Calculated properties

[transition-state theory on rev-vdW-DF2//r2SCAN+rVV10 (no better than guessing on published processes)] bare molybdenum(110) versus amorphous SiO2, OH coverage 4.1 nm⁻², initial uptake of MoCl5 after the inhibitor butanal (100 Pa; a full layer wherever it stays), p_precursor = 10 Pa (remark: this method missed its lab check on sticking probabilities; first steps on ideal surfaces, not a film's selectivity; one patch of a glass that a learned potential made; the limits are for a further step that takes 1 s or no time; the slab has a lower form; this approach missed its lab check on selectivity; uptake on Mo(110) is rough; uptake on SiO2 may be too low): lower estimate of log10 of the relative uptake rate, Mo(110) vs. SiO2, at T = 400 °C = -6.5, lower estimate of log10 of the relative uptake rate, Mo(110) vs. SiO2, at T = 550 °C = -7.8, upper limit of the common logarithm of the uptake rate on Mo(110) divided by that on SiO2, 400 °C = -2.8, upper limit of the common logarithm of the uptake rate on Mo(110) divided by that on SiO2, 550 °C = -2.4